Calculated properties

We ran r²SCAN+rVV10 on rescaled PBEsol geometries on the (1 1 -1) surface of WSi2 (C11b structure, unreconstructed, vicinal to (110), third lowest-energy edge termination in PBEsol at midway chemical potentials, whose least coordinated atom is W with 5 neighbours, with 1 fewer Si atom per period than the crystal and its terraces would have) (remark: not checked against measurements) and found that its work function is 3.9 eV.
We ran LAK ΔSCF on r²SCAN geometries on an In atom (neighbours O at 2.03, 2.04, 2.10, 2.22 and 2.53 Å; nearest metal Zn at 3.04 Å; 2.27 Å from the defect) at an O vacancy (charge +2; the missing O was bonded to 2 In and 2 Zn; nearest metals Zn at 1.8 Å, In at 2.3 Å, Zn at 2.9 Å, In at 2.9 Å and Zn at 3.2 Å) in amorphous oxide with a metal composition of In:Ga:Zn = 2:1:2 (remark: not checked against measurements; a learned potential made the glass; without the cell's charged background, about 0.2 eV higher per unit of positive charge) and found that its In 3d binding energy relative to the average for indium in the defect-free film is 0.13 eV.